First-principles data

Q: What does transition-state theory on HSE06-D3(BJ)//r2SCAN+rVV10 give for the reaction MoOCl4 → MoOCl4(Cl)* (in which the surface's Si-Cl bond parts, with what it took from the surface in brackets) on α-cristobalite SiO2(101) surface with 4.9 Cl atoms per nm² (surface cell area 1.63 nm², p = 10 Pa) (remark: r2SCAN+rVV10 missed its lab check on sticking probabilities; the product can fall back, so it assumes a further step that takes 1 s)?
A: The log10 of the net rate per site in s⁻¹, ignoring competing reactions (150 °C) is -13.6, the log10 of the net rate per site in s⁻¹, ignoring competing reactions (250 °C) is -13.5, the log10 of the net rate per site in s⁻¹, ignoring competing reactions (350 °C) is -13.5 and the log10 of the net rate per site in s⁻¹, ignoring competing reactions (450 °C) is -13.5.

Task: estimate the transition-state theory on r2SCAN+rVV10 result for the reaction Ru(acac)2(CO)2 → Ru(acac)(CO)2* + acac* (Ru(acac)2(CO)2 = bis(acetylacetonato)dicarbonylruthenium) at a full inhibitor layer of butanethiol (bound by BuSH → C4H9S* + ½ H2; 5.7 per nm²), less one molecule per cell, on clean Ru(0001) (surface cell area 1.57 nm², p = 10 Pa) (remark: not checked against measurements; from a constrained structure, not a true saddle; with estimated vibrations).
Answer: log10 of the prefactor of the reaction from the adsorbed state in s⁻¹ (250 °C) 11.4 and log10 of the rate constant of the reaction from the adsorbed state in s⁻¹ (250 °C) -26.9

Task: estimate the r2SCAN+rVV10 result for the reaction Ru(C6H6)(chd) → Ru(C6H6)* + chd (Ru(C6H6)(chd) = (benzene)(1,3-cyclohexadiene)ruthenium) on β-Si3N4(0001) with 6.0 OH/nm² and 6.0 NH/nm² (1.50 nm² periodic slab model) (remark: the slab has a lower form).
Answer: length of the new Ru-O bond in the product 2.15 Å

Q: What does rev-vdW-DF2//r2SCAN+rVV10 give for the reaction HfCl4 → HfCl3* + Cl* at a full inhibitor layer of methanethiol (bound by MeSH + OH* → CH3S* + H2O; 3.3 per nm²) on amorphous HfO2 with 6.7 OH per nm² (1.19 nm² cell) (remark: not checked against measurements; from a constrained structure, not a true saddle; one patch of a glass that a learned potential made; the constraint may raise the top)?
A: The transition-state energy (relative to the separated reactants) is -0.35 eV, the activation barrier (from the adsorbed state) is 0.92 eV and the shift of the transition-state energy by the inhibitor (inhibited less uninhibited surface, each at its best site) is 1.41 eV.